Bi$_{2}$Ge$_{3}$S$_{6}$ (C2/m) | r²SCAN | m*$_{h}$ (∥ [101]) 0.31 m_e | hole effective mass along b 0.54 m_e | hole eff. mass (22° from [10$\bar{1}$]) 0.85 m_e
C$_{11}$H$_{16}$N$_{4}$O$_{2}$S (P$\bar{1}$) | r2SCAN+rVV10 | hole effective mass m$_{h}$* at 17° from the (001) normal 4.6 m_e | hole effective mass at 17° from the b axis 7.2 m_e | hole effective mass at 7° from the a* axis 46 m_e